Computed values

r²SCAN+rVV10 gives Ag2CdSnSe2S2 [C2] a c_V(298 K) of 0.282 J/(g K).
r²SCAN+rVV10 gives AgMg2InSe4 [#8] a c_V(298 K) of 0.320 J/(g K).
r2SCAN gives Ag2MgSiS4 [I-4] a c_V(298 K) of 0.443 J/(g K).
r2SCAN predicts that zinc-blende BeSe has a c_V(298 K) of 0.449 J/(g K).
r²SCAN+U gives ZnAlVO4 [Imma] a c_V(298 K) of 0.604 J/(g K).
r²SCAN+rVV10 predicts that SCl2 [#19] has a c_V(298 K) of 0.656 J/(g K).
r2SCAN gives YOF [P21/c] a c_V(298 K) of 0.499 J/(g K).
r2SCAN gives Cu2Ga2Se3S [#5] a c_V(298 K) of 0.348 J/(g K).
r2SCAN predicts that TbCuB5O10 [#72] has a c_V(298 K) of 0.551 J/(g K).
r2SCAN predicts that La3BeInS7 [#173] has a c_V(298 K) of 0.356 J/(g K).
r²SCAN+rVV10 gives FrZnI3 [Cmc21] a c_V(298 K) of 0.183 J/(g K).
r2SCAN predicts that CsMnO4 [#62] has a c_V(298 K) of 0.441 J/(g K).
r²SCAN+rVV10 gives Al2Se2S [#109] a c_V(298 K) of 0.449 J/(g K).
r2SCAN gives CoPS [Pbca] a c_V(298 K) of 0.497 J/(g K).
r2SCAN gives Be3Al2Si6O18 [P6/mcc] a c_V(298 K) of 0.792 J/(g K).
r²SCAN+rVV10 predicts that KCaBr3 [#62] has a c_V(298 K) of 0.380 J/(g K).